With r2SCAN+U, Reuss's bound at 300 K, we obtain for Bi2CuO4 (P4/ncc) a Reuss bound on the bulk modulus at T = 300 K calculated with r²SCAN+U of 58.4 GPa.